First-principles data

Formula  Symmetry  Case  Theory  Result
C15 NaPt2  Fd-3m  neutral O interstitial, 24-atom cell  GGA-PBE  density of electronic states g(E) within roughly 0.4 eV on either side of the Fermi level 0.471 states/eV per atom
orthorhombic ordered W0.5Mo0.5N  Pmm2  substitutional Sb impurity at the W site, 1-in-8 replacement  GGA-PBEsol  density of electronic states g(E) within roughly 0.4 eV on either side of the Fermi level 0.479 states/eV per atom
Ti2CN  C2/m  -  GGA-PBEsol  density of electronic states g(E) within roughly 0.4 eV on either side of the Fermi level 0.307 states/eV per atom
trigonal ScIrAs  P31m  neutral Ir self-interstitial, 27-site supercell  r2SCAN meta-GGA  density of electronic states g(E) within roughly 0.4 eV on either side of the Fermi level 0.406 states/eV per atom
WReS2Te2  Pm  -  PBE+D3(BJ)  density of electronic states g(E) within roughly 0.4 eV on either side of the Fermi level 0.436 states/eV per atom; spin polarization near the Fermi level 4.00 %; maximum spin magnetic moment on a single atom 0.215 Bohr magnetons
orthorhombic Fe3NiB2  Fmm2  -  GGA-PBE  density of electronic states g(E) within roughly 0.4 eV on either side of the Fermi level 0.741 states/eV per atom; spin polarization near the Fermi level -19.17 %; maximum spin magnetic moment on a single atom 2.030 Bohr magnetons
WC-type NbN  P-6m2  neutral H interstitial defect, -0.8% biaxial strain in the (0001) plane, 36-atom supercell  GGA-PBEsol  density of electronic states g(E) within roughly 0.4 eV on either side of the Fermi level 0.093 states/eV per atom
hexagonal TaMoSe4  P-6m2  -  GGA-PBEsol  density of electronic states g(E) within roughly 0.4 eV on either side of the Fermi level 0.369 states/eV per atom
hexagonal HfNbN2  P-6m2  substitutional Ta impurity at the Nb site, 25% Ta doping  GGA-PBE  density of electronic states g(E) within roughly 0.4 eV on either side of the Fermi level 0.359 states/eV per atom
Ge2SiC  Cm  neutral Ge vacancy (next to 4 Ge), 32-atom cell  SCAN  density of electronic states g(E) within roughly 0.4 eV on either side of the Fermi level 0.072 states/eV per atom
trigonal WSiC2  P3m1  substitutional Sc impurity at the W site (site 1 of 3), 16.7% Sc doping  r²SCAN+D3(BJ)-ATM  density of electronic states g(E) within roughly 0.4 eV on either side of the Fermi level 0.347 states/eV per atom
Ga6N5P  P3m1  O substituting for N (site 3 of 5), 20% O  DFT-LDA  density of electronic states g(E) within roughly 0.4 eV on either side of the Fermi level 0.134 states/eV per atom